Simulation summary

| Crystal | Case | Functional | Remark | Charge state stable for all Fermi levels in the Si band gap [e] |
|---|---|---|---|---|
| Si(001) surface covered with Si2N2O | Si dangling bond (backed by three Si, a centre of the Pb family) with added Cl near the interface, depth in Si = 0.9 Å, relative to interface 1 | r2SCAN | one site in one model; shallow levels aren't counted; a lower structure may be missing | 0.00 |
| O interstitial near the interfaces of a Hf0.5Zr0.5O2/SiO2/Si(001) gate stack | 0.2 Å into the amorphous SiO2 from interface 3, the second interface of SiO2 with Hf0.5Zr0.5O2, bonded to 1 Hf + 2 Si at charge -2 | TASK | one site in one model; shallow levels aren't counted | -2 |
| O interstitial near the interfaces of a HfO2/SiO2/Si(001) gate stack | 0.1 Å into the amorphous SiO2 from interface 2, the first interface of SiO2 with HfO2, bonded to 1 Hf + 1 O + 1 Si at charge 0, bonded to 1 Hf + 1 Si at charge -2 | r2SCAN | one site in one model; shallow levels aren't counted; the defect moves or rebonds away from this site; its depth differs with its charge | -2 |
| Si on Hf's site near the interface of HfO2 on Si(001) | Si(001)/a-HfO2, lower interface (#2), 2.4 Å into the HfO2, bonded to 7 O | r2SCAN | one site in one model; shallow levels aren't counted | 0.00 |